{"compound": "D019 Fe3Ga", "space_group": "P63/mmc", "system": "Cr substituting for Fe, 1 in 18", "method": "GGA-PBEsol", "remark": "doubtful", "D(E) averaged from about 0.4 eV below to about 0.4 eV above EF [states/eV per atom]": 0.834, "spin polarization P close to the Fermi level [%]": -8.81, "total spin magnetic moment of the cell [Bohr magnetons]": 32.85, "maximum spin magnetic moment on a single atom [Bohr magnetons]": 2.183}
{"compound": "cubic MnMo3V4", "space_group": "#229", "method": "LDA (VWN)", "D(E) averaged from about 0.4 eV below to about 0.4 eV above EF [states/eV per atom]": 0.717}
{"compound": "orthorhombic As2BiPd7", "space_group": "#69", "method": "r²SCAN", "D(E) averaged from about 0.4 eV below to about 0.4 eV above EF [states/eV per atom]": 0.444}
{"compound": "tetragonal Au3MnTi4", "space_group": "#123", "method": "r²SCAN", "D(E) averaged from about 0.4 eV below to about 0.4 eV above EF [states/eV per atom]": 0.724, "spin polarization P close to the Fermi level [%]": 12.25}
{"compound": "rhombohedral C5NbSi4", "space_group": "#160", "system": "neutral Si_Nb defect, 40-atom host supercell", "method": "HSE", "D(E) averaged from about 0.4 eV below to about 0.4 eV above EF [states/eV per atom]": 0.117}
{"compound": "tetragonal AuIrTi4", "space_group": "#123", "system": "Cu_Ir defect, 1-in-4 replacement", "method": "GGA-PBEsol", "D(E) averaged from about 0.4 eV below to about 0.4 eV above EF [states/eV per atom]": 0.636}
{"compound": "tetragonal MoSiV2", "space_group": "#131", "method": "MS0", "remark": "doubtful: the average over energy may be far from the value at the Fermi level itself, and can even change the other way", "D(E) averaged from about 0.4 eV below to about 0.4 eV above EF [states/eV per atom]": 0.728}
{"compound": "Ti3WGe4Si4", "space_group": "P2", "system": "Ta substituting for Ti (next to 6 Ge, 4 Si, 2 Ti and 2 W), 1 in 6", "method": "LDA", "D(E) averaged from about 0.4 eV below to about 0.4 eV above EF [states/eV per atom]": 0.403}
{"compound": "Y3Zn4Al7", "space_group": "P-1", "method": "LDA", "D(E) averaged from about 0.4 eV below to about 0.4 eV above EF [states/eV per atom]": 0.365}
{"compound": "HfNb2B4", "space_group": "Immm", "system": "neutral B vacancy (3-fold site), 35-atom cell", "method": "GGA-PBEsol", "D(E) averaged from about 0.4 eV below to about 0.4 eV above EF [states/eV per atom]": 0.226}
{"compound": "hexagonal Ag4Mg6Y", "space_group": "#187", "system": "neutral V_Mg defect (4-fold site), 33-atom host supercell", "method": "r²SCAN+rVV10", "D(E) averaged from about 0.4 eV below to about 0.4 eV above EF [states/eV per atom]": 0.410}
{"compound": "hexagonal MnSn2Zr6", "space_group": "#189", "method": "optPBE-vdW", "D(E) averaged from about 0.4 eV below to about 0.4 eV above EF [states/eV per atom]": 1.083}
{"compound": "tetragonal GeHf2", "space_group": "#140", "system": "Nb_Hf defect, 1-in-16 replacement", "method": "SOGGA", "D(E) averaged from about 0.4 eV below to about 0.4 eV above EF [states/eV per atom]": 0.430}
{"compound": "Pt5Se8Te2", "space_group": "P-1", "system": "Sb substituting for Se (site 1 of 4), 1 in 16", "method": "BEEF-vdW", "D(E) averaged from about 0.4 eV below to about 0.4 eV above EF [states/eV per atom]": 0.270}
{"compound": "cubic RhSiV6", "space_group": "#200", "system": "As_Si defect, 1-in-4 replacement", "method": "HSE", "D(E) averaged from about 0.4 eV below to about 0.4 eV above EF [states/eV per atom]": 0.755}
{"compound": "infinite-layer SrCuO2", "space_group": "P4/mmm", "system": "As substituting for Cu, 1 in 8", "method": "r²SCAN", "D(E) averaged from about 0.4 eV below to about 0.4 eV above EF [states/eV per atom]": 0.186}